Calculations on a pair made of a C-on-Si substitution and the Cu interstitial (C_{Si}–Cuᵢ) in α-quartz silicon(IV) oxide in P3₂21 (charge 0, spin 1/2, about C2 symmetry, nucleus: O with 1 C at 1.28 Å and 1 Si at 1.67 Å, 2.82 Å from the atom with the most spin, mean of 2 alike) with HSE06 (remark: the sign means little, as η is near 1) yield a quadrupole coupling eQVzz/h of ¹⁷O of -7.50 MHz and a field-gradient asymmetry η of 0.91.